Computed values

Crystal & Space group & Theory & Volume [Å^3/atom] \\
\hline
Sn₄TiS₈Se₂ & P3m1, no. 156 & PBE+D3(BJ) & 22 \\